First-principles data

[HSE06] V_O + 2 H near the a-SiO2/a-InGaZnO4 interface, z = 0.3 Å into amorphous SiO2, with z = 0 at interface 1 (remark: one site in one model; a metastable level; this method missed its lab check): Fermi level above the amorphous InGaZnO4 VBM at which charge states +1 and 0 have equal formation energy = 0.88 eV